Cmce Ga(001)/P6₃/mmc Na₃P(0001) Schottky contact by r2SCAN+rVV10 with HSE06 band edges (remark: this method failed a lab check: a barrier's change between two metals on one substrate) -> Ec − EF at the interface 0.256 eV, EF − Ev at the interface 0.901 eV
P-3m1 Ta₂C(10-10)/P-1 Ca₂V₂O₇(001) Schottky contact by r2SCAN+rVV10 with HSE06 band edges (remark: this method failed a lab check: a barrier's change between two metals on one substrate) -> Ec − EF at the interface 0.619 eV, EF − Ev at the interface 3.89 eV
Fm-3m Au(100)/Pm-3m Mg₃NF₃(100) Schottky contact by r2SCAN+rVV10 with HSE06 band edges (remark: this method failed a lab check: a barrier's change between two metals on one substrate) -> Ec − EF at the interface 2.84 eV, EF − Ev at the interface 2.64 eV
Cmcm TiSi₂(010)/I4₁/a BaWO₄(001) Schottky contact by r2SCAN+rVV10 with HSE06 band edges (remark: this method failed a lab check: a barrier's change between two metals on one substrate) -> Ec − EF at the interface 1.51 eV, EF − Ev at the interface 4.71 eV
Pm-3m SmRh(110)/I-42m Cu₂CdGeTe₄(110) Schottky contact by r2SCAN+rVV10 with HSE06 band edges (remark: this method failed a lab check: a barrier's change between two metals on one substrate; 4f levels left out) -> Ec − EF at the interface 0.133 eV, EF − Ev at the interface 0.392 eV
P4/nmm TaMoN(001)/R-3c AlF₃(01-12) Schottky contact by r2SCAN+rVV10 with HSE06 band edges (remark: this method failed a lab check: a barrier's change between two metals on one substrate) -> Ec − EF at the interface 3.74 eV, EF − Ev at the interface 7.01 eV
NaF(110) (rock salt type) covered by Al(111) by r2SCAN+rVV10 with HSE06 band edges -> Ec − EF at the interface 1.78 eV
P4/nmm TaMoN(001)/F-43m CdS(100) Schottky contact by r2SCAN+rVV10 with HSE06 band edges (remark: this method failed a lab check: a barrier's change between two metals on one substrate) -> Ec − EF at the interface -0.467 eV, EF − Ev at the interface 2.58 eV
amorphous B0.8Sr0.2O1.4 on 4H-SiC by r2SCAN with hybrid band edges (remark: a learned potential made the glass; this method failed a lab check: barrier for electrons) -> conduction band offset (insulator minus the semiconductor) 2.11 eV
P6₃/mmc Pt₂B(10-10)/Fm-3m MgO(100) Schottky contact by r2SCAN+rVV10 with HSE06 band edges (remark: this method failed a lab check: a barrier's change between two metals on one substrate) -> Ec − EF at the interface 3.51 eV, EF − Ev at the interface 3.18 eV
Fd-3m YPt₂(100)/I-42d MgSiAs₂(101) Schottky contact by r2SCAN+rVV10 with HSE06 band edges (remark: this method failed a lab check: a barrier's change between two metals on one substrate) -> Ec − EF at the interface 0.671 eV, EF − Ev at the interface 1.09 eV
Pm-3m MgAu(110)/R-3c IrF₃(10-11) Schottky contact by r2SCAN+rVV10 with HSE06 band edges (remark: this method failed a lab check: a barrier's change between two metals on one substrate) -> Ec − EF at the interface 1.57 eV, EF − Ev at the interface 1.66 eV